## α-cristobalite SiO2(101) with 4.9 single silanols per nm², reaction O-H* + Hf(MeCp)2Me(OMe) → O-Hf(MeCp)2(OMe)* + CH4 (first ligand exchange), 1.63 nm² cell
transition-state theory on r²SCAN+rVV10 results
remark: this method missed its lab check on barriers; a higher saddle may lie on the way
lg(k/s⁻¹), adsorbed state → TS, at 100 °C: 0.4
lg(k/s⁻¹), adsorbed state → TS, at 200 °C: 3.0
lg(k/s⁻¹), adsorbed state → TS, at 300 °C: 4.7
lg(k/s⁻¹), adsorbed state → TS, at 400 °C: 5.9

## otherwise H-passivated Si(001)-2×1 surface with non-rebonded SB steps, reaction Cl* + H* → HCl(g) (recombinative desorption) at two neighbouring atoms of a step's edge (Ge-Cl and Ge-H), slab model with a 4.73 nm² lateral cell
transition-state theory on RPBE//r²SCAN+rVV10 results
remark: r2SCAN+rVV10 missed its lab check on barriers; a spin crossing wasn't calculated; a state with two lone dangling bonds may have a lower, spin-polarized form; the products lie above the transition state; the saddle may be that of another motion
log10[k(400 °C)/s⁻¹]: -0.5
log10[k(600 °C)/s⁻¹]: 2.9
log10[k(800 °C)/s⁻¹]: 5.0
log10[k(1000 °C)/s⁻¹]: 6.4

## otherwise H-covered Si(001)-2×1, reaction Si2H6(g) → SiH3* + SiH3* (dissociative adsorption) at the two atoms of one dimer (bare Si and bare Si), 2.36 nm² cell
transition-state theory on r²SCAN+rVV10 results
remark: this method missed its lab check on barriers
lg(k/s⁻¹), adsorbed state → TS, at 800 °C: 10.7
lg(k/s⁻¹), adsorbed state → TS, at 1000 °C: 11.1